Computed values

compound; space group; case; method; remark; result
Na2SrMgP2O8; C2/c, #15; conduction electrons; r²SCAN+SOC; -; "S at carrier concentration 1e+18 cm⁻³ and T = 900 K -541 μV K⁻¹; S at carrier concentration 1e+19 cm⁻³ and T = 900 K -344 μV K⁻¹; S at carrier concentration 1e+20 cm⁻³ and T = 900 K -162 μV K⁻¹"
La2NCl3; Ibam, #72; conduction electrons; r²SCAN+SOC; -; "S at carrier concentration 1e+18 cm⁻³ and T = 900 K -761 μV K⁻¹; S at carrier concentration 1e+19 cm⁻³ and T = 900 K -562 μV K⁻¹; S at carrier concentration 1e+20 cm⁻³ and T = 900 K -365 μV K⁻¹; S at carrier concentration 1e+21 cm⁻³ and T = 900 K -171 μV K⁻¹"
TlH2PO4; P2_1/c, #14; p-type transport; HSE06+SOC; -; "S at carrier concentration 1e+18 cm⁻³ and T = 900 K 777 μV K⁻¹; S at carrier concentration 1e+19 cm⁻³ and T = 900 K 579 μV K⁻¹; S at carrier concentration 1e+20 cm⁻³ and T = 900 K 381 μV K⁻¹; S at carrier concentration 1e+21 cm⁻³ and T = 900 K 191 μV K⁻¹"
Zn2Ge3O8; C2/m, #12; p-type transport; r²SCAN+SOC; -; "S at carrier concentration 1e+18 cm⁻³ and T = 900 K 768 μV K⁻¹; S at carrier concentration 1e+19 cm⁻³ and T = 900 K 569 μV K⁻¹; S at carrier concentration 1e+20 cm⁻³ and T = 900 K 371 μV K⁻¹; S at carrier concentration 1e+21 cm⁻³ and T = 900 K 176 μV K⁻¹"
B20 AlPt; P2_13, #198; conduction electrons; r²SCAN+SOC; The undoped crystal's own electrons and holes change the coefficient by 10 μV/K or more up to 10²¹ per cm³ at 300 K, up to 10²¹ at 600 K and up to 10²¹ at 900 K, and the second set's often at heavier doping and lower temperature too. Those values, of which some even have their sign reversed, hang on the overlap, and on giving electrons and holes the same relaxation time. HSE06 gives these bands no gap; "S at carrier concentration 1e+18 cm⁻³ and T = 900 K 40 μV K⁻¹; S at carrier concentration 1e+19 cm⁻³ and T = 900 K 40 μV K⁻¹; S at carrier concentration 1e+20 cm⁻³ and T = 900 K 38 μV K⁻¹; S at carrier concentration 1e+21 cm⁻³ and T = 900 K 8 μV K⁻¹"
GaInBa2O5; Imma, #74; conduction electrons; HSE06+SOC; -; "S at carrier concentration 1e+18 cm⁻³ and T = 900 K -477 μV K⁻¹; S at carrier concentration 1e+19 cm⁻³ and T = 900 K -282 μV K⁻¹; S at carrier concentration 1e+20 cm⁻³ and T = 900 K -113 μV K⁻¹"
ordered Ba0.5Sr0.5ZrO3; Cmmm, #65; conduction electrons; HSE06+SOC; -; "S at carrier concentration 1e+18 cm⁻³ and T = 900 K -650 μV K⁻¹; S at carrier concentration 1e+19 cm⁻³ and T = 900 K -452 μV K⁻¹; S at carrier concentration 1e+20 cm⁻³ and T = 900 K -263 μV K⁻¹; S at carrier concentration 1e+21 cm⁻³ and T = 900 K -116 μV K⁻¹"
Sr3Al2Ge2; Immm; electrons; HSE06+SOC; -; "S at carrier concentration 1e+18 cm⁻³ and T = 900 K -6 μV K⁻¹; S at carrier concentration 1e+19 cm⁻³ and T = 900 K -6 μV K⁻¹; S at carrier concentration 1e+20 cm⁻³ and T = 900 K -6 μV K⁻¹; S at carrier concentration 1e+21 cm⁻³ and T = 900 K -4 μV K⁻¹"